First-principles data

When the Sc-Ni-Ag compound Sc5NiAg4 (P4/mmm, No. 123) is calculated with DFT (PBEsol), the bulk modulus B is 97 GPa.
When InAl4AsPSb3 (P1, No. 1) (ordered, space group P1, 80% unlike pairs) is calculated with PET-OMAD-S+D3(BJ) (machine-learned potential), the bulk modulus B is 61 GPa.
When the Ti-Nb-Co-Al compound TiNbCo5Al (Pmm2, No. 25) is calculated with PET-OMat-S (machine-learned potential), the bulk modulus B is 187 GPa.
When the Pt-Cu compound Pt8Cu (I4/mmm, No. 139) is calculated with MACE-MPA-0 (machine-learned potential), the bulk modulus B is 242 GPa.